Computed values

When amorphous Si72Ge21B7 oxide is calculated with r2SCAN+rVV10 (remark: a learned potential made the glass), the material density is 2.500 g cm⁻³, the Young's modulus of elasticity is 59.240 GPa, the ⟨CN_cation⟩ is 3.930, the average bond length is 1.634 Å and the energy of formation from the elements is -2.680 eV atom⁻¹.
When a-Sb25Te75 is calculated with a learned potential, the mass density ρ_m is 6.076 g cm⁻³, the number density (ρ_N) is 29.009 atoms/nm³ and the mean coordination number ⟨r⟩ is 3.124.